First-principles data

Formula	System	Theory	Remark	Result
amorphous In-Ga-Zn oxide (In:Ga:Zn = 2:1:3)	Zn atom (bonded to 4 O at 1.86 to 2.03 Å), defect-free, quenched sample 3	HSE06 on r²SCAN geometries	such values missed their lab check; a learned potential made the glass	⁶⁷Zn C_Q 25.6 MHz
the reaction PtCl2(CO)2* → PtCl2(CO)* + CO* on Si-terminated PtSi(011) (axes b < a < c) precovered with 15.8 Si per nm²	1.58 nm² cell	r²SCAN+rVV10//rev-vdW-DF2	the same calculation in rev-vdW-DF2 missed its lab check on clean surfaces' barriers; the surface itself rearranges; an adsorbed state may be short-lived; the search may have missed a lower arrangement of the layer; only an estimate, as no saddle converged	activation barrier relative to the adsorbed reactant 0.39 eV